DFT results

| Crystal | Space group | System | Method | Remark | Net moment [μB per atom] | observed |
|---|---|---|---|---|---|---|
| rhombohedral NdAlH6 (neodymium aluminum hydride) | R-3m, no. 166 | - | HSE06 | - | 0.4 | - |
| Zr3Fe2Rh | - | (110) film, about 9 Å thick ({110} on the underlying cubic axes), with Ni for the outermost Fe | r2SCAN | - | 0.1 | - |
| Fe2Pt3 | Fdd2 | (100) surface, 9.2 Å film | LDA | - | 1.4 | - |
| cementite (Fe3C) | Pnma | - | r2SCAN+rVV10 | - | 1.7 | saturation moment per atom = 1.2 μB (cementite, 291 K, average per Fe atom at 18 C) |
| MnAuO3 | P21/m | (100) surface, 4.4 Å film | LDA+U | not the ground state | 0.8 | - |
| hexagonal CsMnBr3 (cesium manganese bromide) | P63/mmc, no. 194 | (10-10) surface plane, slab thickness = 19.6 Å | PBEsol | not the ground state | 1.0 | - |
| orthorhombic GdRu2B2 (gadolinium ruthenium boride) | Fddd, no. 70 | (001) surface plane, slab thickness = 4.9 Å | HSE06 | - | 1.4 | - |
| cubic FeW3 intermetallic | Fm-3m, no. 225 | - | rVV10 | - | 0.4 | - |
| HfTi2Se (hafnium titanium selenide) | - | (110)-oriented slab, approximately 10 Å thick, indexed in the ordered unit cell, with V on the outermost Ti sites | PBEsol | - | 0.2 | - |
| tetragonal Fe3Pt2Ni5 intermetallic | P4/mmm, no. 123 | (110) surface plane, slab thickness = 3.7 Å | r2SCAN | - | 1.5 | - |
| NbRu3 intermetallic | - | (0001)-oriented slab, about 9 Å thick, with cobalt in place of the outermost ruthenium | r2SCAN | - | 0.6 | - |
| FeSi2 (iron silicide) | - | (110)-oriented slab, about 8 Å thick, with manganese in place of the outermost iron | GAM | doubtful | 0.3 | - |
| rhombohedral Co2NiCu2 intermetallic | R-3m, no. 166 | - | r2SCAN | - | 0.9 | - |
| Heusler TiCo2Sn | Fm-3m | (110) surface, 8.5 Å film | PBEsol | - | 0.2 | - |
| monoclinic TaCrMo4C4 (tantalum chromium molybdenum carbide) | P2/m, no. 10 | - | PBEsol | - | 0.1 | - |
| tetragonal YCo2P2 (yttrium cobalt phosphide) | P4/nmm, no. 129 | (100) surface plane, slab thickness = 3.9 Å | PBEsol+SOC | doubtful | 0.2 | - |
| tetragonal RuCo2Cu intermetallic | I-4m2, no. 119 | (100) surface plane, slab thickness = 5.3 Å | r2SCAN | - | 1.5 | - |
| monoclinic VTaO4 (vanadium tantalum oxide) | P21/c, no. 14 | (001) surface plane, slab thickness = 5.0 Å | r2SCAN+D3(BJ) | - | 0.3 | - |
| tetragonal NaLi2CrO4 (sodium lithium chromium oxide) | I-42m, no. 121 | (100) surface plane, slab thickness = 12.5 Å | HSE06 | - | 0.1 | - |
| rhombohedral RaRhF6 (radium rhodium fluoride) | R-3m, no. 166 | (11-20) surface plane, slab thickness = 3.8 Å | PBEsol | - | 0.1 | - |
| CrIr2 | - | (001) film, about 8 Å thick ({0001} on the underlying hexagonal axes), with Co for the outermost Ir | PBEsol | doubtful | 0.0 | - |
| tetragonal RhCo8 intermetallic | I4/mmm, no. 139 | - | r2SCAN | - | 1.7 | - |
| tetragonal CrPd8 intermetallic | I4/mmm, no. 139 | - | HSE03 | not the ground state | 0.2 | - |
| tetragonal Fe4Co3PtNi2 intermetallic | P4mm, no. 99 | - | HSE06 | - | 2.0 | - |